First-principles data

According to HSE06, the (110) surface of TiNbWAl (F-43m) (9.0 Å film) (remark: doubtful: it includes the strain energy of another functional's geometry) has a surface energy γ of 2.42 J/m^2.
At the optPBE-vdW level, the (010) surface of intermetallic RuRh2Pt6 (C2/m) (5.8 Å thick film) (remark: doubtful: it includes the strain energy of another functional's geometry) shows a surface energy γ of 2.19 J/m^2.
At the r²SCAN+D3(BJ)-ATM level, the (100) surface of intermetallic BaIr2Sn2 (P4/nmm) (4.5 Å thick film) shows a surface energy γ of 0.93 J/m^2.
At the HSE12s+SOC level, the (101) surface of La2SbO2 (I4/mmm) (11.5 Å thick film) (remark: doubtful: it includes the strain energy of another functional's geometry) shows a surface energy γ of 0.68 J/m^2.
At the LDA level, the (110) surface of Sn2OFBr (Cmme) (10.3 Å thick film) (remark: doubtful: it includes the strain energy of another functional's geometry) shows a surface energy γ of 0.50 J/m^2.
At the r²SCAN level, the (101) surface of CaLaCo4As4 (P4/mmm) (14.8 Å film) (remark: doubtful) shows a surface energy γ of 1.13 J/m^2.
According to HSE06, the (010) surface of AgGaSTe (Cc) (4.2 Å thick film) has a surface energy γ of 0.20 J/m^2.
According to PET-OMat-S (machine-learned potential), the (101) surface of Fe5PtPd4 (P4/mmm) (10.6 Å film) has a surface energy γ of 1.87 J/m^2.
According to PBEsol+D3(BJ), the (010) surface of imiterite Ag2HgS2 (15.7 Å thick film) (remark: doubtful: it includes the strain energy of another functional's geometry) has a surface energy γ of 0.92 J/m^2.
According to r²SCAN, the (10-11) surface of Mg7In2 (P-31m) (8.1 Å film) has a surface energy γ of 0.68 J/m^2.
At the HISS+SOC level, the (100) surface of K2HOBr (P21/m) (19.0 Å thick film) (remark: doubtful: it includes the strain energy of another functional's geometry) shows a surface energy γ of 0.20 J/m^2.
At the PET-OMat-S (machine-learned potential) level, the (010) surface of strontium nickel zinc fluoride SrNi2ZnF8 (Cmmm) (10.5 Å thick film) shows a surface energy γ of 0.40 J/m^2.
According to PET-MAD-S 1.6 (machine-learned potential), the (100) surface of Th2Pd2In (P4/mbm) (15.6 Å film) has a surface energy γ of 1.51 J/m^2.
According to PET-OMAD-S (machine-learned potential), the (100) surface of lead gold iodide Pb2AuI7 (P-1) (8.6 Å thick film) has a surface energy γ of 0.10 J/m^2.
According to PBEsol, the (100) surface of SrAu2SiSe4 (I222) (9.8 Å thick film) has a surface energy γ of 0.51 J/m^2.
At the PET-OMat-S (machine-learned potential) level, the (100) surface of intermetallic Fe3PtNi3 (I4mm) (5.1 Å thick film) (remark: doubtful: the cells may differ in a second way, such as a distortion that only some of them made, so their differences needn't come from the stated change) shows a surface energy γ of 2.20 J/m^2.
At the PBEsol level, the (010) surface of PdNiAu2Sn6 (P21/c) (6.4 Å film) shows a surface energy γ of 0.63 J/m^2.
At the PET-OMAD-S (machine-learned potential) level, the (100) surface of Ca3N2 (calcium nitride) (C2/m) (12.1 Å thick film) shows a surface energy γ of 0.80 J/m^2.
According to PET-OMAD-S (machine-learned potential), the (101) surface of intermetallic Y5Zn (P4/mmm) (10.2 Å thick film) has a surface energy γ of 1.08 J/m^2.
According to PBEsol, the (110) surface of intermetallic Ta8Zn (I4/mmm) (13.6 Å thick film) has a surface energy γ of 2.76 J/m^2.
At the HSE12s level, the (10-10) surface of intermetallic Au5Al (P-62m) (12.9 Å thick film) (remark: doubtful: it includes the strain energy of another functional's geometry) shows a surface energy γ of 0.95 J/m^2.
According to LDA, the (010) surface of barium strontium sulfide Ba2SrS3 (Immm) (9.3 Å thick film) (remark: doubtful: it includes the strain energy of another functional's geometry) has a surface energy γ of 0.44 J/m^2.
According to SevenNet-l3i5 (machine-learned potential), the (10-10) surface of hafnium aluminum arsenide Hf6AlAs2 (P-62m) (12.5 Å thick film) has a surface energy γ of 1.12 J/m^2.
At the r²SCAN level, the (11-20) surface of Mg2SeTe (P3m1) (8.8 Å thick film) shows a surface energy γ of 0.37 J/m^2.